First-principles data

Q: What does rev-vdW-DF2 give for the reaction CH2CHCHCH2* + O* → CH2CHCHCH* + OH* on Rh(100)?
A: The C–H distance in the transition state, breaking bond is 1.44 angstrom, the H-O separation at the saddle point for the nascent bond is 1.17 angstrom, the abs(ν_imag) at the TS, rigid slab is 1182 cm^-1, the Q_ads^TS (Bader, net) is -0.83 e and the zero-point energy correction to the forward activation energy is -0.18 eV.

Task: estimate the rev-vdW-DF2 result for CH3CHCH2* → CH2CHCH2* + H* over Ni-terminated δ-Ni2Si(100) (axes b < a < c) in the presence of 13.4 Si per nm² (surface cell area 1.05 nm²) (remark: the barrier may be too high, as the path starts above the reactants' lowest state; the surface itself rearranges).
Answer: C–H distance in the transition state, breaking bond 1.39 angstrom, abs(ν_imag) at the TS, rigid slab 966 cm^-1, Q_ads^TS (Bader, net) -0.67 e and zero-point energy correction to the forward activation energy -0.18 eV

Task: estimate the rev-vdW-DF2 result for the reaction C6H6* → cyclo[CCHCHCHCHCH]* + H* on Si/Ti-terminated Ti5Si3(0001) (remark: the program warned about an electronic state).
Answer: C–H distance in the transition state, breaking bond 1.58 angstrom, abs(ν_imag) at the TS, rigid slab 912 cm^-1, Q_ads^TS (Bader, net) -1.46 e and zero-point energy correction to the forward activation energy -0.18 eV

Task: estimate the rev-vdW-DF2 result for the reaction Co(acac)2* → Co(CH3C(O)CHC(CH2)O)(acac)* + H* on Si-terminated CoSi2(111) precovered with 2.7 N(CH3)2 per nm² (1.49 nm² cell, acac: acetylacetonate).
Answer: C–H distance in the transition state, breaking bond 1.61 angstrom, abs(ν_imag) at the TS, rigid slab 1017 cm^-1, Q_ads^TS (Bader, net) -1.07 e and zero-point energy correction to the forward activation energy -0.16 eV

Q: What does rev-vdW-DF2 give for the dissociation of adsorbed (CH3)3CNH2 into CH3C(CH2)(CH3)NH2* and H* on Ir(111) bearing 1.9 hexafluoroacetylacetonate per nm² (1.61 nm² cell, hfac: hexafluoroacetylacetonate)?
A: The C–H distance in the transition state, breaking bond is 1.52 angstrom, the abs(ν_imag) at the TS, rigid slab is 793 cm^-1, the Q_ads^TS (Bader, net) is 0.41 e and the zero-point energy correction to the forward activation energy is -0.12 eV.

Q: What does rev-vdW-DF2 give for the reaction (CH3)2NNH2* + O* → CH3N(CH2)NH2* + OH* on Ru(0001) precovered with 9.8 O per nm² (1.02 nm² cell)?
A: The C–H distance in the transition state, breaking bond is 1.71 angstrom, the H-O separation at the saddle point for the nascent bond is 1.04 angstrom, the abs(ν_imag) at the TS, rigid slab is 96 cm^-1, the Q_ads^TS (Bader, net) is 0.05 e and the zero-point energy correction to the forward activation energy is -0.14 eV.

Q: What does rev-vdW-DF2 give for the reaction Pt(CH3)2(cod)* → Pt(cyclo[CH2CH2CHCHCH2CHCHCH])(CH3)2* + H* on Pt(111) (cod: 1,5-cyclooctadiene) (remark: it probably has a faster way to split)?
A: The C–H distance in the transition state, breaking bond is 2.58 angstrom, the abs(ν_imag) at the TS, rigid slab is 221 cm^-1, the Q_ads^TS (Bader, net) is 0.44 e and the zero-point energy correction to the forward activation energy is -0.14 eV.

Q: What does rev-vdW-DF2 give for the reaction CH3N(CH2)CH3* → CH3N(CH2)CH2* + H* on Al-terminated Ni2Al3(10-11)?
A: The C–H distance in the transition state, breaking bond is 1.54 angstrom, the abs(ν_imag) at the TS, rigid slab is 1389 cm^-1, the Q_ads^TS (Bader, net) is -1.69 e and the zero-point energy correction to the forward activation energy is -0.20 eV.

Task: estimate the rev-vdW-DF2 result for the reaction CHCHCHCHCCHCH* → CHCHCCHCHCHC* + H* on Ni/Si-terminated NiSi(010) (axes b < a < c).
Answer: C–H distance in the transition state, breaking bond 1.56 angstrom, abs(ν_imag) at the TS, rigid slab 1011 cm^-1, Q_ads^TS (Bader, net) -2.88 e and zero-point energy correction to the forward activation energy -0.14 eV

Q: What does rev-vdW-DF2 give for the dissociation of adsorbed CH4 into adsorbed CH3 and adsorbed H on the Si-terminated (011) surface of IrSi (b < a < c setting) precovered with 10.2 F per nm² (surface cell area 1.57 nm²) (remark: the layer has a lower arrangement that the search missed; the surface itself rearranges; the layer rearranges into a lower form than its reference; the search may have missed a lower arrangement of the layer; may include a further rebuilding of the surface; a reactant or product has no intact minimum)?
A: The C–H distance in the transition state, breaking bond is 1.75 angstrom, the abs(ν_imag) at the TS, rigid slab is 569 cm^-1 and the Q_ads^TS (Bader, net) is 0.11 e.